{"compound": "ScRhSi", "space_group": "Pnma", "method": "r2SCAN meta-GGA", "electron phonon coupling lambda": 0.28, "three lowest branches share of lambda [%]": 18, "superconducting temperature [K]": 0.00, "superconducting temperature anisotropic [K]": 0.00, "Sommerfeld coefficient with phonon enhancement [mJ/(K² mol of formula units)]": 3.1, "states of both spins at Fermi level [per eV per atom]": 0.34}
{"compound": "CuZn2F6", "space_group": "P21/c", "method": "r2SCAN meta-GGA", "mean phonon frequency (Cu) [cm-1]": 214, "mean phonon frequency (Zn) [cm-1]": 185, "mean phonon frequency (F) [cm-1]": 290}